Computed values

2×1-reconstructed Ge(100) with SH and H sharing each dimer and no alternation of the SH side along the row, reaction S-H* + ZnEt2 → S-ZnEt* + C2H6 (first ligand exchange), 1.28 nm² cell by r²SCAN+rVV10 => r(Zn-S), bond formed, in the product geometry 2.21 Å